crystal; symmetry; system; functional; result
ordered Hf0.5Ti0.5MoSi4; Pm, #6; under biaxial strain of -1.6% in the (100) plane; r²SCAN; "density of states within about 0.4 eV of the Fermi level 0.364 states/eV per atom; energy relative to the unstrained cell 5.792 meV/atom; mean in-plane stress, positive in tension -3.837 GPa"
N1 Ti1; -; under biaxial strain of +1.5% in the (001) plane; AM05; lowest optical phonon at the zone centre (negative if imaginary) 487.8 cm⁻¹